Calculated properties

orthorhombic Co$_{2}$Zr$_{3}$Hf in Fmm2, No. 42 by r²SCAN -> absolute value of eQV_zz/h at the cobalt nucleus 22.6 MHz, max. NQR freq. (Co) 4.85 MHz
orthorhombic PtCoLiS$_{4}$ in Imma, No. 74 by r²SCAN -> absolute value of eQV_zz/h at the cobalt nucleus 24.6 MHz, max. NQR freq. (Co) 5.06 MHz
orthorhombic Rh$_{4}$FeY$_{2}$B$_{4}$ in Fmmm, No. 69 by r²SCAN -> absolute value of eQV_zz/h at the boron nucleus 0.817 MHz, max. NQR freq. (B) 0.466 MHz
KLiPuBr5 in C2/c by r2SCAN+U -> absolute value of eQV_zz/h at the lithium nucleus 0.023 MHz, max. NQR freq. (Li) 0.012 MHz
double perovskite MoErSr$_{2}$O$_{6}$ by r2SCAN+U -> absolute value of eQV_zz/h at the molybdenum nucleus 5.13 MHz, max. NQR freq. (Mo) 1.52 MHz
tetragonal RhNi$_{2}$MgC in P4/mmm, No. 123 by r²SCAN -> absolute value of eQV_zz/h at the nickel nucleus 12.5 MHz, max. NQR freq. (Ni) 6.96 MHz, electric field gradient V$_{zz}$ at Rh -2.16 ×10²¹ V/m², electric field gradient asymmetry η at the rhodium nucleus 0.00, electric field gradient V$_{zz}$ at C -0.19 ×10²¹ V/m², electric field gradient asymmetry η at the carbon nucleus 0.00
orthorhombic SnMgCa in Pnma, No. 62 by r²SCAN -> absolute value of eQV_zz/h at the magnesium nucleus 2.13 MHz, max. NQR freq. (Mg) 0.604 MHz, electric field gradient V$_{zz}$ at Sn 7.63 ×10²¹ V/m², electric field gradient asymmetry η at the tin nucleus 0.23
AgCuAl2S4 in I-42m by r²SCAN -> absolute value of eQV_zz/h at the sulfur nucleus 10.1 MHz, max. NQR freq. (S) 5.48 MHz
tetragonal Ti$_{4}$GeSi in P4/mcc, No. 124 by r²SCAN -> absolute value of eQV_zz/h at the germanium nucleus 55.9 MHz, max. NQR freq. (Ge) 9.31 MHz, electric field gradient V$_{zz}$ at Si 4.03 ×10²¹ V/m², electric field gradient asymmetry η at the silicon nucleus 0.00
monoclinic Al$_{2}$InPt$_{8}$ in C2/m, No. 12 by r²SCAN -> absolute value of eQV_zz/h at the aluminum nucleus 5.39 MHz, max. NQR freq. (Al) 1.52 MHz
Ti2TaIn in P4/mmm by r²SCAN -> absolute value of eQV_zz/h at the tantalum nucleus 2198 MHz, max. NQR freq. (Ta) 471 MHz, electric field gradient V$_{zz}$ at In -8.01 ×10²¹ V/m², electric field gradient asymmetry η at the indium nucleus 0.00, absolute value of eQV_zz/h at the indium nucleus 150 MHz, max. NQR freq. (In) 24.9 MHz
Ba2MoO5 in I4mm by r²SCAN -> absolute value of eQV_zz/h at the molybdenum nucleus 9.06 MHz, max. NQR freq. (Mo) 2.72 MHz